compound	case	method	remark	highest occupied level of the slab's upper half (relative to vacuum) [eV]	lowest unoccupied level of the slab's upper half (relative to vacuum) [eV]
initially bare Si0.5Ge0.5(100), with buckled dimers (p(2×2)), after adsorbing 3.3 H per nm²	1.23 nm² cell	HSE06//r2SCAN+rVV10	one random arrangement of the alloy; r2SCAN+rVV10 missed its lab check on level shifts	-5.30	-4.19
α-quartz SiO2(10-10) with 7.6 vicinal silanols per nm²	1.31 nm² cell	HSE06//r2SCAN+rVV10	-	-9.40	-1.43